Simulation summary

When the reaction AlH2I* → AlHI* + H* on Mo(110) is calculated with r2SCAN+rVV10//rev-vdW-DF2 (remark: the same calculation in rev-vdW-DF2 missed its lab check), the energy of the transition state relative to the gas-phase reactant is -4.06 eV.
When *SiH4 → *SiH3 + *H on Ru(0001) predosed with silicon to 11.8 atoms nm⁻² (supercell area of 1.02 nm²) is calculated with rev-vdW-DF2 (remark: this method missed its lab check on clean surfaces' barriers; the layer has a lower arrangement that the search missed), the energy of the transition state relative to the gas-phase reactant is 0.02 eV.